Relaxed structures from a DFT study of an ordered monolayer of the phosphonic acid C8H19O3P (R-PO(OH)2 → RPO3H* + H*, R = octyl, H* on a surface anion) on bare hexagonal La2O3(0001)

They can include metastable forms, forms that only their symmetry keeps from distorting, and reference structures, such as a clean host or a free molecule. Many lattices were held, and may come from another functional. Learned potentials proposed many of the starting structures, and made any amorphous part.

A slab (16 C, 38 H, 12 La, 24 O and 2 P atoms), relaxed in rev-vdW-DF2 with the first 15 atoms held:
92
Lattice="-5.893 -3.4023 0 0 -6.8046 0 0 0 42" pbc="T T F"
O -1.966 -5.671 1
O -3.93 -2.269 1
O -0.001 -2.269 1
La -3.93 -4.537 1.603
La -0.001 -4.537 1.603
La -1.965 -1.135 1.603
O -3.931 -6.804 3.106
O -0.002 -6.804 3.106
O -1.966 -3.402 3.106
La -1.969 -5.674 4.585
La -3.933 -2.271 4.585
La -0.005 -2.271 4.585
O -3.933 -4.539 5.241
O -0.004 -4.539 5.241
O -1.968 -1.137 5.241
O -1.911 -5.671 6.996
O -3.948 -9.054 7.055
O -0.047 -2.308 7.079
La -2.002 -7.899 7.68
La -3.925 -4.598 7.704
La -0.011 -4.522 7.731
O -5.71 -10.086 9.102
O -3.631 -6.823 9.215
O -2.385 -3.746 9.327
H -0.219 -0.623 9.654
H -1.523 -2.55 9.907
O -1.33 -1.62 10.318
La -3.937 -8.925 10.653
La -2.105 -5.61 10.894
O -0.094 -4.539 11.019
O -4.164 -4.362 11.694
La -5.891 -5.99 12.213
O -3.582 -7.02 12.432
H -3.712 -4.117 12.545
O -2.681 -2.459 12.822
O -1.139 -7.354 13.09
P -2.598 -7.824 13.353
O -1.99 -4.856 13.441
H -0.358 -6.508 14.124
O -0.229 -3.278 14.484
P -1.062 -4.559 14.607
O -0.017 -5.771 14.742
C -3.117 -7.682 15.071
H -3.908 -8.446 15.173
H -3.644 -6.715 15.157
H -1.465 -1.949 16.003
H -1.32 -7.028 16.115
C -2.055 -7.842 16.167
C -1.942 -4.483 16.188
H -2.61 -3.607 16.155
H -2.597 -5.362 16.276
H -0.263 -5.268 17.299
H -0.329 -3.511 17.261
C -0.961 -4.413 17.365
C -2.692 -7.855 17.56
H -3.355 -8.737 17.665
H -3.363 -6.978 17.671
H -0.995 -6.963 18.553
H -0.979 -1.907 18.567
C -1.629 -4.42 18.74
C -1.65 -1.038 18.678
H -2.278 -5.306 18.834
H -2.302 -3.552 18.84
H -5.82 -8.694 19.749
H -5.824 -6.936 19.749
C -0.594 -4.414 19.866
C -2.241 -7.834 20.089
H -2.905 -6.955 20.21
H -2.9 -1.911 20.224
H -0.512 -6.946 21.033
H -0.504 -1.891 21.043
C -1.166 -1.018 21.176
C -1.192 -4.416 21.273
H -1.849 -5.294 21.394
H -1.852 -3.541 21.396
H -5.354 -8.695 22.232
H -5.355 -6.939 22.231
C -0.124 -4.415 22.368
C -1.71 -1.012 22.605
H -2.366 -6.937 22.748
H -2.366 -1.891 22.755
H -5.84 -5.294 23.536
H -5.837 -3.533 23.526
C -0.591 -1.009 23.647
C -0.681 -4.414 23.794
H -1.335 -5.291 23.934
H -1.334 -3.537 23.933
H -0.981 -1.003 24.677
H -4.829 -8.705 24.762
H -4.826 -6.93 24.759
C -5.475 -7.816 24.857
H 0 -4.411 25.875

A slab (16 C, 38 H, 12 La, 24 O and 2 P atoms), relaxed in rev-vdW-DF2 with the first 15 atoms held:
92
Lattice="-5.893 -3.4023 0 0 -6.8046 0 0 0 42" pbc="T T F"
O -1.966 -5.671 1
O -3.93 -2.269 1
O -0.001 -2.269 1
La -3.93 -4.537 1.603
La -0.001 -4.537 1.603
La -1.965 -1.135 1.603
O -3.931 -6.804 3.106
O -0.002 -6.804 3.106
O -1.966 -3.402 3.106
La -1.969 -5.674 4.585
La -3.933 -2.271 4.585
La -0.005 -2.271 4.585
O -3.933 -4.539 5.241
O -0.004 -4.539 5.241
O -1.968 -1.137 5.241
O -3.966 -9.021 7.041
O -1.932 -5.685 7.014
O -0.003 -2.304 7.08
La -2.004 -7.959 7.706
La -3.871 -4.497 7.705
La -0.045 -4.55 7.708
O -0.032 -0.34 9.055
O -2 -3.323 9.205
O -3.697 -6.266 9.431
H -5.738 -9.755 9.668
O -5.678 -8.286 10.291
La -0.008 -2.44 10.493
La -2.1 -5.375 10.949
O -1.698 -7.685 11.498
O -4.303 -4.294 11.662
La -3.905 -8.784 11.833
O -1.687 -3.448 12.437
H -1.333 -0.914 12.416
H -4.231 -4.763 12.536
O -5.159 -6.588 12.713
O -0.18 -5.428 13.072
P -0.485 -3.918 13.313
O -2.822 -5.775 13.49
H -0.561 -6.55 13.976
O -3.361 -8.248 14.13
O -1.059 -7.342 14.407
P -2.626 -6.945 14.438
C -0.776 -3.583 15.065
H -1.875 -3.537 15.178
H -0.414 -2.555 15.235
H -4.962 -8.091 15.839
H -0.551 -5.587 15.89
C -0.143 -4.579 16.048
C -2.994 -6.434 16.135
H -4.084 -6.288 16.205
H -2.547 -5.441 16.293
H -2.955 -8.423 16.992
H -1.403 -7.595 17.02
C -2.487 -7.437 17.173
C -0.369 -4.183 17.51
H -5.807 -6.595 17.71
H -1.453 -4.046 17.699
H -4.624 -8.763 18.293
H -0.263 -6.203 18.272
C -5.701 -8.623 18.486
C -2.733 -7.002 18.617
H -3.813 -6.87 18.793
H -2.287 -6.008 18.786
H -2.598 -2.199 19.425
H -1.074 -1.324 19.423
C -2.158 -8.004 19.616
C -0.018 -4.875 19.962
H -5.466 -7.287 20.18
H -1.1 -4.758 20.168
H -5.763 -3.506 20.687
H -4.242 -2.638 20.693
C -5.318 -9.325 20.907
C -2.376 -7.622 21.079
H -3.455 -7.504 21.273
H -1.937 -6.628 21.269
H -2.223 -2.834 21.847
H -0.704 -1.956 21.845
C -1.785 -1.837 22.053
C -5.504 -9.007 22.391
H -5.061 -8.019 22.616
H -0.69 -5.496 22.613
H -5.336 -4.254 23.109
H -3.812 -3.369 23.115
C -4.89 -3.269 23.298
C -1.986 -1.486 23.528
H -3.064 -8.18 23.736
H -1.545 -7.301 23.734
H -1.833 -3.519 24.312
H -0.297 -2.63 24.31
H -5.03 -3.035 24.366
C -1.383 -2.525 24.473
H -1.538 -2.254 25.528

A slab (16 C, 38 H, 12 La, 24 O and 2 P atoms), relaxed in rev-vdW-DF2 with the first 15 atoms held:
92
Lattice="-5.893 -3.4023 0 0 -6.8046 0 0 0 42" pbc="T T F"
O -1.966 -5.671 1
O -3.93 -2.269 1
O -0.001 -2.269 1
La -3.93 -4.537 1.603
La -0.001 -4.537 1.603
La -1.965 -1.135 1.603
O -3.931 -6.804 3.106
O -0.002 -6.804 3.106
O -1.966 -3.402 3.106
La -1.969 -5.674 4.585
La -3.933 -2.271 4.585
La -0.005 -2.271 4.585
O -3.933 -4.539 5.241
O -0.004 -4.539 5.241
O -1.968 -1.137 5.241
O -0.032 -2.186 7.042
O -2.027 -5.707 7.077
O -3.845 -2.311 7.088
La -5.852 -7.962 7.701
La -3.96 -4.572 7.697
La -1.97 -7.929 7.779
O -1.44 -3.474 9.207
O -4.296 -6.876 9.304
O -0.175 -6.378 9.411
H -2.34 -3.489 9.643
O -3.745 -4.193 10.124
O -2.078 -1.268 10.566
La -5.789 -5.427 10.743
La -2.107 -5.758 10.771
La -4.201 -8.815 10.955
O -0.406 -4.529 12.107
O -3.983 -6.466 12.252
O -5.171 -3.701 12.604
O -2.711 -4.051 12.769
H -4.213 -3.866 12.921
O -0.853 -2.31 13.113
P -1.268 -3.783 13.191
H -5.638 -10 13.297
H -1.491 -1.099 13.422
P -3.492 -7.012 13.626
O -1.895 -6.924 13.551
O -3.923 -8.438 13.832
H -5.088 -5.727 14.784
H -3.526 -4.931 14.774
C -4.012 -5.902 14.945
C -0.976 -4.316 14.898
H -5.783 -7.833 15.036
H -1.403 -5.319 15.03
H -2.654 -3.174 15.706
H -1.13 -2.315 15.74
C -1.574 -3.315 15.901
C -3.739 -6.407 16.364
H -4.182 -7.41 16.507
H -2.65 -6.541 16.521
H -5.383 -5.305 17.224
H -3.869 -4.428 17.222
C -4.301 -5.429 17.398
C -1.354 -3.738 17.356
H -1.796 -4.733 17.528
H -0.274 -3.865 17.545
H -3.02 -2.613 18.167
H -1.496 -1.734 18.17
C -1.934 -2.736 18.356
C -4.065 -5.838 18.85
H -4.501 -6.841 19.032
H -2.978 -5.955 19.035
H -5.732 -4.716 19.647
H -4.219 -3.835 19.649
C -4.652 -4.832 19.841
C -1.71 -3.126 19.817
H -2.147 -4.122 20.004
H -0.63 -3.247 20.004
H -3.377 -1.998 20.621
H -1.854 -1.118 20.621
C -2.292 -2.119 20.81
C -4.437 -5.205 21.307
H -4.876 -6.203 21.504
H -3.353 -5.322 21.504
H -4.591 -3.192 22.072
H -0.211 -0.668 22.076
C -5.027 -4.183 22.279
C -2.068 -2.506 22.273
H -2.504 -3.501 22.455
H -0.988 -2.627 22.455
H -3.739 -8.19 23.123
H -2.204 -7.302 23.121
C -2.651 -8.301 23.261
C -4.812 -4.548 23.747
H -5.274 -5.52 23.988
H -3.739 -4.63 23.985
H -2.474 -1.8 24.305
H -5.248 -3.794 24.421

A slab (16 C, 38 H, 16 La, 30 O and 2 P atoms), relaxed in rev-vdW-DF2 with the first 20 atoms held:
102
Lattice="-7.8573 0 0 0 -6.8046 0 0 0 42" pbc="T T F"
O -5.894 -5.671 1
O -1.966 -5.671 1
O -3.93 -2.268 1
O -0.001 -2.268 1
La -3.93 -4.537 1.603
La -0.001 -4.537 1.603
La -5.894 -1.135 1.603
La -1.965 -1.135 1.603
O -5.895 -3.402 3.106
O -1.966 -3.402 3.106
O -3.931 0 3.106
O -0.002 0 3.106
La -5.898 -5.674 4.585
La -1.969 -5.674 4.585
La -3.933 -2.271 4.585
La -0.005 -2.271 4.585
O -3.933 -4.539 5.241
O -0.004 -4.539 5.241
O -5.897 -1.137 5.241
O -1.969 -1.137 5.241
O -7.827 -2.321 6.995
O -3.977 -2.309 7.013
O -5.901 -5.648 7.107
O -1.965 -5.585 7.081
La -7.855 -4.529 7.721
La -1.947 -1.166 7.673
La -5.909 -1.14 7.691
La -3.942 -4.509 7.757
O -5.87 -3.155 9.082
O -3.654 -0.17 9.087
O -0.361 -0.243 9.217
O -1.977 -3.144 9.329
H -4.404 -6.68 9.671
H -6.226 -3.84 9.731
H -6.795 -0.125 9.941
O -5.932 -0.482 10.372
La -1.801 -5.473 10.648
O -4.135 -4.692 10.645
O -7.479 -4.533 10.647
La -3.922 -2.346 10.863
La -0.156 -2.185 10.882
O -2.098 -0.879 11.514
La -5.738 -5.429 12.093
O -2.085 -3.386 12.3
O -6.104 -2.932 12.496
H -2.138 -0.636 12.472
O -4.647 -0.914 12.883
O -7.179 -0.718 12.946
O -1.774 -5.679 13.173
P -5.966 -1.605 13.313
P -2.468 -4.346 13.499
O -3.995 -4.446 13.64
H -1.25 -1.574 14.559
H -2.975 -1.811 14.814
C -1.788 -3.635 15.022
H -0.716 -3.904 15.072
C -5.931 -1.784 15.112
H -4.948 -6.662 15.222
C -1.98 -2.118 15.186
H -6.719 -6.591 15.293
H -5.067 -2.408 15.396
H -6.851 -2.29 15.453
C -5.838 -0.348 15.66
H -2.285 -4.177 15.846
H -1.045 -6.509 16.329
H -2.803 -6.575 16.431
C -1.833 -1.694 16.65
C -1.878 -0.183 16.879
H -4.886 -5.022 17.006
H -6.65 -5.016 17.071
H -0.882 -2.094 17.058
H -2.634 -2.177 17.245
C -5.775 -0.18 17.177
C -5.752 -5.491 17.516
H -4.876 -0.68 17.583
H -6.648 -0.664 17.655
H -0.958 -4.642 18.11
H -2.723 -4.661 18.189
C -1.81 -6.617 18.363
C -1.814 -5.113 18.633
H -6.601 -3.202 18.767
H -4.835 -3.189 18.757
H -0.9 -0.258 18.81
H -2.663 -0.28 18.894
C -5.705 -5.156 19.004
C -5.712 -3.648 19.257
H -6.57 -5.619 19.516
H -4.803 -5.605 19.462
H -0.87 -2.775 19.874
H -2.643 -2.77 19.961
C -1.753 -4.756 20.119
C -1.736 -3.248 20.367
H -6.624 -1.3 20.5
H -4.847 -1.274 20.505
H -2.617 -5.212 20.638
H -0.853 -5.219 20.567
C -5.708 -3.267 20.737
C -5.73 -1.755 20.959
H -6.583 -3.729 21.232
H -4.816 -3.703 21.224
H -1.684 -3.008 21.441
H -5.737 -1.499 22.03

A slab (16 C, 38 H, 16 La, 30 O and 2 P atoms), relaxed in rev-vdW-DF2 with the first 20 atoms held:
102
Lattice="-7.8573 0 0 0 -6.8046 0 0 0 42" pbc="T T F"
O -5.894 -5.671 1
O -1.966 -5.671 1
O -3.93 -2.268 1
O -0.001 -2.268 1
La -3.93 -4.537 1.603
La -0.001 -4.537 1.603
La -5.894 -1.135 1.603
La -1.965 -1.135 1.603
O -5.895 -3.402 3.106
O -1.966 -3.402 3.106
O -3.931 0 3.106
O -0.002 0 3.106
La -5.898 -5.674 4.585
La -1.969 -5.674 4.585
La -3.933 -2.271 4.585
La -0.005 -2.271 4.585
O -3.933 -4.539 5.241
O -0.004 -4.539 5.241
O -5.897 -1.137 5.241
O -1.969 -1.137 5.241
O -1.953 -5.664 6.982
O -7.844 -2.267 7.028
O -3.953 -2.278 7.046
O -5.891 -5.671 7.058
La -3.925 -4.556 7.706
La -0.017 -4.54 7.655
La -5.877 -1.121 7.727
La -2.019 -1.139 7.698
O -3.639 -6.622 9.057
O -6.116 -3.247 9.082
O -1.779 -3.534 9.238
O -0.132 -0.279 9.175
H -5.518 -3.615 9.821
H -7.705 -6.425 9.876
H -4.74 -0.341 10.191
La -2.334 -5.54 10.727
La -0.134 -2.597 10.661
O -5.387 -0.674 10.913
O -7.815 -4.968 10.957
O -4.504 -4.188 11.022
O -2.033 -1.24 11.427
H -1.513 -0.946 12.229
La -6.019 -5.531 12.29
La -4.086 -2.252 12.258
O -6.722 -2.901 12.793
O -3.356 -6.185 12.919
O -2.187 -3.932 12.946
O -7.836 -0.616 13.026
P -6.91 -1.642 13.715
P -3.107 -4.898 13.753
O -5.525 -0.987 13.916
O -4.462 -4.188 13.997
H -1.279 -5.583 15.133
H -0.824 -2.414 15.111
H -7.03 -4.26 15.217
H -2.871 -0.676 15.188
C -2.352 -5.393 15.32
C -7.615 -2.185 15.29
C -3.033 -6.643 15.892
H -4.128 -6.498 15.925
C -6.885 -3.392 15.889
H -5.797 -3.21 15.9
H -2.429 -4.538 16.016
H -7.57 -1.315 15.972
H -6.93 -5.876 17.044
H -2.838 -2.358 16.986
H -0.601 -3.885 17.306
C -7.357 -3.773 17.292
H -1.419 -0.299 17.265
C -2.525 -0.24 17.274
C -3.099 -1.581 17.733
H -4.206 -1.526 17.733
C -6.709 -5.072 17.776
H -5.607 -4.957 17.77
H -2.784 -6.259 18.01
H -7.121 -2.953 17.998
H -2.834 -4.144 18.803
H -6.818 -0.822 18.861
C -2.607 -2.017 19.111
H -1.499 -2.04 19.115
H -0.419 -5.596 19.173
C -7.171 -5.514 19.163
H -4.249 -3.365 19.523
C -3.141 -3.38 19.544
H -5.457 -6.765 19.593
C -6.562 -0.04 19.605
H -6.916 -4.732 19.904
H -2.899 -1.258 19.862
H -2.915 -5.953 20.658
H -6.627 -2.615 20.708
C -2.666 -3.805 20.934
H -1.56 -3.835 20.946
H -0.27 -0.586 20.991
C -7.025 -0.491 20.99
C -3.224 -5.162 21.362
H -4.327 -5.148 21.382
C -6.392 -1.811 21.426
H -5.293 -1.726 21.479
H -6.785 -6.506 21.727
H -2.959 -3.032 21.669
H -2.872 -5.452 22.364
H -6.754 -2.132 22.416

A slab (16 C, 38 H, 20 La, 36 O and 2 P atoms), relaxed in rev-vdW-DF2 with the first 25 atoms held:
112
Lattice="-9.8216 3.4023 0 0 -6.8046 0 0 0 42" pbc="T T F"
O -1.966 -5.671 1
O -7.859 -2.269 1
O -3.93 -2.269 1
O -0.001 -2.269 1
O -5.894 1.134 1
La -3.93 -4.537 1.603
La -0.001 -4.537 1.603
La -5.894 -1.135 1.603
La -1.965 -1.135 1.603
La -7.858 2.267 1.603
O -5.895 -3.402 3.106
O -1.966 -3.402 3.106
O -7.859 0 3.106
O -3.931 0 3.106
O -0.002 0 3.106
La -1.969 -5.674 4.585
La -7.862 -2.271 4.585
La -3.933 -2.271 4.585
La -0.005 -2.271 4.585
La -5.898 1.131 4.585
O -3.933 -4.539 5.241
O -0.004 -4.539 5.241
O -5.897 -1.137 5.241
O -1.968 -1.137 5.241
O -7.861 2.265 5.241
O -7.879 -2.314 6.98
O -2.024 -5.698 7.074
O -3.838 -2.336 7.077
O -9.795 1.194 7.125
O -5.916 1.213 7.058
La -5.906 -1.139 7.629
La -0.032 -4.554 7.705
La -7.85 2.316 7.731
La -3.959 -4.566 7.772
La -1.961 -1.116 7.761
O -4.108 -0.253 8.959
O -7.89 -0.374 9.129
O -9.661 -3.072 9.322
O -5.82 -2.881 9.284
O -1.624 -3.573 9.399
H -7.63 0.436 9.689
H -4.088 0.461 9.672
O -7.574 1.864 10.385
O -4.026 -4.913 10.456
O -2.063 -0.961 10.54
La -7.752 -2.446 10.626
La -3.874 -2.377 10.626
La -0.126 -2.182 10.854
La -1.699 -5.559 11.031
O -9.388 -0.983 11.711
O -5.747 -0.994 11.775
La -5.832 1.454 11.863
O -2.096 -3.264 12.377
O -9.728 3.098 12.463
H -5.767 -1.513 12.611
H -9.182 -0.739 12.639
O -7.248 -3.398 12.888
O -4.544 -3.386 12.899
O -3.086 -5.435 13.245
O -8.288 1.144 13.228
P -3.141 -3.9 13.345
P -8.531 2.658 13.362
H -2.202 -1.292 14.495
H -8.041 -1.666 14.725
H -9.812 -1.727 14.789
H -3.929 -1.449 14.821
C -2.832 -3.31 15.019
C -8.844 -3.651 15.068
C -2.933 -1.786 15.162
H -1.829 -3.668 15.316
C -8.893 -2.129 15.257
H -9.777 2.67 15.408
H -3.561 -3.814 15.679
H -8.02 2.722 15.665
H -2.098 0.685 16.183
H -7.869 0.176 16.399
H -9.627 0.277 16.511
H -3.824 0.508 16.505
C -2.714 -1.346 16.61
C -8.832 -1.728 16.731
C -2.824 0.161 16.833
H -1.717 -1.691 16.951
C -8.742 -0.22 16.954
H -7.949 -2.211 17.193
H -9.712 -2.134 17.267
H -3.446 -1.864 17.26
H -1.971 -4.213 17.933
H -7.589 2.03 18.154
H -9.347 2.185 18.244
H -3.698 -4.391 18.266
C -2.597 0.55 18.295
C -8.627 0.152 18.433
C -2.696 -4.755 18.57
H -1.6 0.188 18.616
C -8.484 1.651 18.687
H -7.759 -0.376 18.873
H -3.328 0.015 18.933
H -9.515 -0.227 18.974
H -1.808 -2.333 19.701
H -7.355 -2.884 19.914
C -2.452 -4.392 20.035
H -9.123 -2.754 20.013
H -3.544 -2.503 20.034
C -8.374 2.007 20.169
H -1.454 -4.761 20.338
C -2.547 -2.89 20.301
C -8.249 -3.294 20.413
H -7.501 1.484 20.602
H -3.18 -4.932 20.669
H -9.259 1.615 20.703
H -2.368 -2.651 21.361
H -8.172 -3.058 21.486

A slab (16 C, 38 H, 20 La, 36 O and 2 P atoms), relaxed in rev-vdW-DF2 with the first 25 atoms held:
112
Lattice="-9.8216 3.4023 0 0 -6.8046 0 0 0 42" pbc="T T F"
O -1.966 -5.671 1
O -7.859 -2.269 1
O -3.93 -2.269 1
O -0.001 -2.269 1
O -5.894 1.134 1
La -3.93 -4.537 1.603
La -0.001 -4.537 1.603
La -5.894 -1.135 1.603
La -1.965 -1.135 1.603
La -7.858 2.267 1.603
O -5.895 -3.402 3.106
O -1.966 -3.402 3.106
O -7.859 0 3.106
O -3.931 0 3.106
O -0.002 0 3.106
La -1.969 -5.674 4.585
La -7.862 -2.271 4.585
La -3.933 -2.271 4.585
La -0.005 -2.271 4.585
La -5.898 1.131 4.585
O -3.933 -4.539 5.241
O -0.004 -4.539 5.241
O -5.897 -1.137 5.241
O -1.968 -1.137 5.241
O -7.861 2.265 5.241
O -5.878 1.091 6.977
O -1.913 -5.696 7.076
O -0.095 -2.341 7.075
O -7.842 -2.19 7.057
O -3.963 -2.204 7.136
La -7.85 2.259 7.628
La -3.904 -4.553 7.706
La -5.911 -1.082 7.731
La -9.801 -1.169 7.775
La -1.965 -1.116 7.759
O -9.63 3.147 8.956
O -5.875 -3.777 9.126
O -4.117 0.347 9.325
O -7.945 0.513 9.297
O -2.293 -3.554 9.393
H -9.693 -2.956 9.68
H -6.127 -2.968 9.686
O -6.183 -1.525 10.381
O -9.76 -1.544 10.495
O -1.863 -0.916 10.506
La -0.066 -2.377 10.626
La -6.006 0.969 10.642
La -3.797 -2.147 10.823
La -2.26 -5.533 11.057
O -4.384 -4.334 11.704
La -7.901 -1.953 11.848
O -8.027 2.398 11.801
O -1.835 -3.114 12.358
O -4.068 -0.267 12.396
H -4.631 -4.034 12.607
H -7.965 1.89 12.641
O -9.244 -0.119 12.887
O -6.518 0.027 12.937
O -5.456 -2.237 13.218
O -1.169 -5.317 13.403
P -0.877 -3.812 13.377
P -5.217 -0.722 13.355
H -0.508 -1.043 14.12
H -4.18 -5.044 14.44
H -8.972 1.456 14.82
C -1.033 -2.974 14.978
C -0.21 -1.675 14.979
C -4.743 -0.251 15.03
H -2.106 -2.776 15.149
H -3.734 -0.675 15.189
H -5.765 1.651 15.229
H -9.272 -2.491 15.338
C -4.729 1.265 15.261
H -5.426 -0.754 15.737
H -0.692 -3.659 15.774
H -3.976 -3.061 16.096
H -8.098 -3.525 16.176
C -9.119 -3.098 16.251
C -0.319 -0.836 16.251
H -1.339 -0.416 16.338
H -2.981 -5.401 16.511
H -8.223 -0.505 16.53
C -4.061 -5.166 16.585
C -4.232 -3.696 16.965
H -0.164 -1.474 17.143
H -5.3 -3.491 17.177
H -4.456 1.003 17.398
H -0.391 -5.15 17.538
C -9.199 -2.194 17.479
H -7.141 -1.523 17.491
C -8.155 -1.076 17.479
H -3.169 -1.212 17.637
H -7.296 1.57 17.698
H -2.322 -3.561 17.961
C -3.378 -3.296 18.168
H -9.085 -2.803 18.398
C -3.451 -1.812 18.522
H -9.319 0.32 18.643
C -7.263 1.009 18.648
C -8.301 -0.113 18.658
H -4.498 -1.536 18.758
H -6.243 0.603 18.756
H -3.673 -3.901 19.047
H -2.205 0.648 19.133
H -1.511 -1.751 19.466
H -7.426 1.726 19.468
H -8.229 -0.68 19.605
C -2.545 -1.431 19.694
C -2.558 0.066 20
H -3.576 0.415 20.24
H -2.85 -2.002 20.591
H -1.91 0.313 20.855
